Computed values

Calculations on D019 Al3Y(0001) with 16.0 O atoms per nm², deposited at random and annealed (2 structures sampled and averaged, surface repeat unit of 137 Å²) with r²SCAN yield a d(Al–O), mean over bonds between added atoms and substrate of 1.80 angstrom and a d(Y–O), mean over bonds between added atoms and substrate of 2.30 angstrom.

Calculations on OsAl(110) (CsCl structure type) with a single O atom adsorbed per surface supercell (102 Å² surface supercell) with r²SCAN (remark: the bare face reconstructs in this cell) yield a d(Al–O), mean over bonds between added atoms and substrate of 1.80 angstrom and a d(Os–O), mean over bonds between added atoms and substrate of 2.03 angstrom.

With r²SCAN, we obtain for P-3m1 Pt2Al3(01-12) under a thin melt-quenched SiO2 layer (areal atomic density of layer 40 nm⁻², 2 samples averaged, 151 Å² periodic surface cell) (remark: a learned potential made the layer) a d(Al–O), mean over bonds between added atoms and substrate of 1.83 angstrom, a d(Al–Si), mean over bonds between added atoms and substrate of 2.71 angstrom and a d(Pt–Si), mean over bonds between added atoms and substrate of 2.34 angstrom.

Calculations on D022 Al3Hf(112) with one adsorbed O atom per cell (116 Å² surface supercell) with r²SCAN yield a d(Al–O), mean over bonds between added atoms and substrate of 1.85 angstrom and a d(Hf–O), mean over bonds between added atoms and substrate of 2.05 angstrom.

Calculations on P-3m1 Pt2Al3(01-12) with one adsorbed O atom per cell (151 Å² surface cell) with r²SCAN yield a d(Al–O), mean over bonds between added atoms and substrate of 1.72 angstrom.

Calculations on Al-terminated θ-CuAl2(110) with 4.3 O atoms per nm², deposited at random and annealed (mean of 2 samples, cut with its top layer 1.35 Å above the next (Al) layer, termination variant 1, 163 Å² surface cell) with r²SCAN yield a d(Al–O), mean over bonds between added atoms and substrate of 1.83 angstrom.

With r²SCAN, we obtain for L12 Al3Li(111) with 8.1 O atoms per nm², deposited at random and annealed (mean of 2 samples, 111 Å² surface cell) a d(Al–O), mean over bonds between added atoms and substrate of 1.79 angstrom and a d(Li–O), mean over bonds between added atoms and substrate of 1.92 angstrom.

With r²SCAN, we obtain for CsCl-type IrAl(110) under a thin melt-quenched SiO2 layer deposited with about 4 extra O atoms per nm² (areal atomic density of layer 41 nm⁻², 2 samples averaged, 101 Å² periodic surface cell) (remark: a learned potential made the layer) a d(Al–O), mean over bonds between added atoms and substrate of 1.89 angstrom and a d(Ir–O), mean over bonds between added atoms and substrate of 2.21 angstrom.